Computed values

When Zn₂Ba (No. 12) is calculated with r2SCAN, the colour CIELAB (L*) is 78, the colour CIELAB (a*) is 5, the colour CIELAB (b*) is 5 and the colour CIELAB (C*) is 7.
When Ga₂MgTe₄ (No. 82) is calculated with r2SCAN+rVV10 shifted to the HSE06 gap, the refractive index at long wavelengths is 2.79, the electronic permittivity is 7.80, the refractive index at 589 nm is 3.19, the birefringence at long wavelengths is 0.019, the birefringence at 589 nm is 0.054 and the onset of direct absorption at 1 per μm is 2.46 eV.
When PtPd₂Se₄ (No. 74) is calculated with r2SCAN, the unscreened plasma energy of free electrons is 2.22 eV, the least unscreened plasma energy over polarisations is 2.10 eV, the lowest plasmon is 19.28 eV, the plasmonic quality −ε1/ε2 at 633 nm is 0.07, the sunlight absorbed by an opaque piece is 46 % and the daylight through a 10 nm film is 26 %.
When La2MnIr3Sb4 (P-4m2) is calculated with r2SCAN, the sizes of spin moments (with spin-orbit coupling, Mn) is 3.93 μB and the net spin moment (with spin-orbit coupling) is 3.97 μB per formula unit.
When C₁₂H₂₀N₁₂Na₂NiO₁₈ (No. 2) is calculated with r2SCAN+rVV10, the shear modulus is 13.5 GPa, the Young's modulus is 35.8 GPa, the Poisson ratio is 0.33, the density is 2.07 g/cm³, the hydrostatic bulk modulus is 27.8 GPa and the universal anisotropy index is 7.7.
When In₄NiPr (No. 63) is calculated with r2SCAN, the field gradient Vzz (Ni) is -1.37 ×10²¹ V/m², the field gradient's asymmetry (Ni) is 0.41, the quadrupole coupling size (Ni) is 5.38 MHz and the highest NQR line (Ni) is 2.77 MHz.
When Ir₉LaSr₂ (No. 166) is calculated with r2SCAN, the unscreened plasma energy of free electrons is 3.05 eV, the least unscreened plasma energy over polarisations is 2.77 eV, the lowest plasmon is 23.02 eV, the plasmonic quality −ε1/ε2 at 633 nm is 0.38, the sunlight absorbed by an opaque piece is 34 % and the daylight through a 10 nm film is 17 %.
When Cu₈Ni₄Y (No. 139) is calculated with r2SCAN, the field gradient Vzz (Y) is 1.88 ×10²¹ V/m², the field gradient's asymmetry (Y) is 0.00, the field gradient Vzz (Ni) is -2.57 ×10²¹ V/m², the field gradient's asymmetry (Ni) is 0.73, the quadrupole coupling size (Ni) is 10.1 MHz and the highest NQR line (Ni) is 5.46 MHz.
When BaSrCuTe3 (Cmcm) is calculated with r2SCAN+rVV10, the interband ε2 (3 eV) is 1.6 and the interband ε2 (5 eV) is 7.3.
When Cs4InBr6 (P4/mnc) is calculated with r2SCAN+rVV10, the field gradient Vzz (Cs) is -6.67 ×10²¹ V/m², the field gradient's asymmetry (Cs) is 0.43, the quadrupole coupling size (Cs) is 0.553 MHz, the highest NQR line (Cs) is 0.116 MHz, the field gradient Vzz (In) is -8.20 ×10²¹ V/m² and the field gradient's asymmetry (In) is 0.00.
We ran r2SCAN on Al₃Cu₂Ba (No. 191) and found that its unscreened plasma energy of free electrons is 4.91 eV, its least unscreened plasma energy over polarisations is 4.70 eV, its lowest plasmon is 11.90 eV, its plasmonic quality −ε1/ε2 at 633 nm is 0.36, its sunlight absorbed by an opaque piece is 36 % and its daylight through a 10 nm film is 22 %.
When Ca2AlTaO6 (P21/c) is calculated with r2SCAN, the electron density of states mass is 2.1 m_e, the effective density of conduction states at 300 K is 7.6e+19 per cm³, the distance to the next conduction band is 0.01 eV, the hole mass is 4.0 m_e, the hole density of states mass is 11 m_e and the effective density of valence states at 300 K is 8.7e+20 per cm³.